First-principles data

monoclinic Si3 Sn1 [C2/m], Al$_{Sn}$, 1 in 8 by PET-OMAD-S (machine-learned potential) => ΔE$_{sub}$ -0.13 eV
In4GaAs5 [R3m], Te substituting for As (site 3 of 5), 1 in 20 by PET-OMat-S (machine-learned potential) => ΔE$_{sub}$ -0.20 eV
Ge5Si11 [Pm], Sb substituting for Ge (site 3 of 5), 1 in 10 by PBEsol => ΔE$_{sub}$ 0.85 eV
RhCuAl4 [I422], Ni substituting for Rh, 1 in 4 by PET-OMat-S (machine-learned potential) => ΔE$_{sub}$ 0.86 eV
triclinic Cd3 Hg3 Se2 Te4 [P1], Au$_{Hg}$ (site 1 of 3), 1 in 6 by WC (remark: doubtful: it includes the strain energy of another functional's geometry) => ΔE$_{sub}$ 1.07 eV
triclinic Al1 As2 Ga1 [P1], Si$_{As}$ (site 4 of 4), 1 in 16 by r2SCAN => ΔE$_{sub}$ 2.08 eV
tetragonal copper(I) sulfide [I4$_1$/amd], Cl$_{S}$, under +0.75% of biaxial strain in the (001) plane, 1 in 8 by PET-OMAD-S (machine-learned potential) => ΔE$_{sub}$ 0.90 eV
rhombohedral tetratantalum hafnium pentacarbide [R$\bar{3}$m], Zr$_{Hf}$, 1 in 4 by PET-OMAD-S (machine-learned potential) => ΔE$_{sub}$ 0.10 eV
trigonal Al1 N3 Sc1 Y1 [P3m1], S$_{N}$ (next to 3 Al and 3 Sc), 1 in 12 by r2SCAN (remark: doubtful: it includes the strain energy of another functional's geometry) => ΔE$_{sub}$ 1.18 eV
orthorhombic boron nitride [Cmc2$_1$], C$_{N}$, under +1% of biaxial strain in the (11-20) plane, 1 in 16 by PET-OMat-S (machine-learned potential) => ΔE$_{sub}$ 4.09 eV
zinc-blende SiGe [F$\bar{4}$3m], Al$_{Si}$, 1 in 16 by PW91 (remark: doubtful: it includes the strain energy of another functional's geometry) => ΔE$_{sub}$ 0.17 eV
trigonal Al1 Cu2 Ga1 O4 [P$\bar{3}$m1], Si$_{Ga}$, 1 in 4 by PBEsol => ΔE$_{sub}$ -0.46 eV
trigonal Be1 Cd1 Se1 Te1 [P3m1], Sb$_{Te}$, 1 in 9 by LDA (remark: doubtful: it includes the strain energy of another functional's geometry) => ΔE$_{sub}$ 1.68 eV
tetragonal As1 Cd1 Pd5 [P4/mmm], Pb$_{As}$, 1 in 4 by r2SCAN (remark: doubtful) => ΔE$_{sub}$ 1.69 eV
monoclinic P8 Th3 Y1 [Pm], Cl$_{P}$ (site 7 of 8), 1 in 16 by SevenNet-0 (machine-learned potential) => ΔE$_{sub}$ -1.98 eV
WMoSe4 [P-6m2], Bi substituting for Mo, 1 in 4 by LDA (remark: doubtful: it includes the strain energy of another functional's geometry) => ΔE$_{sub}$ 5.42 eV